Computed values

| Compound | Space group | System | Theory | Remark | Result |
|---|---|---|---|---|---|
| Y₃ScAg₄(001) surface | P4/mmm | Ag-terminated, with Y and Ag beneath | r2SCAN meta-GGA | - | workfunction 3.89 eV |
| SiSe₂ | I4̄2d | V_Si center | HSE06 hybrid DFT | further charges may be stable | (−2/0) level relative to the valence band maximum 2.07 eV; (−2/0) level's depth below the conduction band minimum 1.21 eV; (−4/−2) level relative to the valence band maximum 3.08 eV; (−4/−2) level's depth below the conduction band minimum 0.20 eV |
| hexagonal FeInO₃(101̄1) surface | - | terminated by half a layer of O, with half a layer of FeO, half a layer of In, half a layer of FeO, half a layer of O and In beneath, from the bulk band edges | r²SCAN+U | - | EA 4.26 eV |
| CuPt-ordered GaAlAs2 | R3m | Mg on Ga's site, in the growth that favours it most | r²SCAN with HSE06 band edges | - | E_f(q = 0, E_F = E_VBM) 1.23 eV; E_f(q = -1, E_F = E_VBM) 1.27 eV |
| MgZnSe2 | P3m1 | (10-12) surface, ending in half a plane of Mg over Se, from the bulk band edges | r²SCAN+rVV10 | - | IP 6.46 eV |
| Ca₃Pd₂P₄(010) surface | C2/m | Ca₃Pd₂P₄-terminated, with Ca₃Pd₂P₄ beneath | r2SCAN meta-GGA | - | workfunction 3.33 eV |
| Ho₂Si₄CN₆ | P2₁/c | V_C center | r²SCAN with HSE06 band edges | further charges may be stable; 4f levels left out | (−4/−3) level relative to the valence band maximum 4.37 eV; (−4/−3) level's depth below the conduction band minimum 0.05 eV |
| Sr₂In₂O₅(201̄) surface | C2/m | terminated by half a layer of O, with Sr beneath | r2SCAN meta-GGA | - | surface energy γ 0.85 J m⁻² |